Simulation summary

## amorphous ternary oxide containing indium and gallium in a mole ratio of 3 to 1, In atom (neighbours O at 2.07, 2.15, 2.19, 2.29 and 2.32 Å; H at 1.86 Å; nearest metal In at 3.13 Å; 1.86 Å from the defect) at an O vacancy with one H 3.2 Å away (charge -1; as H on metal; the missing O was bonded to 4 In; the metals nearest to the vacant site are In at 1.8 Å, In at 1.8 Å, In at 2.4 Å, In at 3.8 Å and In at 3.8 Å)
HSE06 on r2SCAN geometries results
remark: such values missed their lab check, which had only other elements; a learned potential made the glass; metals trap two of the electrons, and in HSE06 such forms are almost never as stable as charge +1
C_Q(¹¹⁵In): -215 MHz
EFG tensor asymmetry: 0.51

## a free-standing (001) film of 6 cation layers cut from antipolar orthorhombic (Pbca) Hf0.5Zr0.5O2, indexed on a 10.0 × 5.2 × 5.1 Å cell, Hf and Zr in alternate planes, bare, doped with 1 Ge for Hf per 53 Å² cell, dopants in the middle layers
r2SCAN+rVV10 results
remark: not checked against measurements
average bond-vector change from doping in the 1-from-surface cation layer, both-face mean: 0.04 Å
average bond-vector change from doping in the 2-from-surface cation layer, both-face mean: 0.10 Å
average bond-vector change from doping in the 3-from-surface cation layer, both-face mean: 0.12 Å

## the reaction SiH2I2* → SiHI2* + H* on Co/Si-terminated CoSi(100) precovered with 8.5 Cl per nm², 1.17 nm² cell
harmonic transition-state theory on RPBE//rev-vdW-DF2 results
remark: the layer rearranges into a higher form than its reference, and a lower one may exist
log10 of the reactive sticking coefficient at 300 °C, neglecting site blocking by the layer: -34.0

## α-quartz silica (P3₂21, No. 154), F–Sn defect pair (F_O–Sn_Si), μ_tot(q = +1) = 0 μB, μ_tot(q = 0) = 1 μB, q = +1 in a metastable atomic configuration
HISS + one-dimensional multiphonon theory with HSE06 coupling results
remark: it has rearranged away from the named sites; one vibration describes it poorly; other routes probably dominate; such values missed their lab check badly, and real capture can be far faster
direct multiphonon electron capture cross-section at 300 K, charge state +1: 2.9e-20 cm²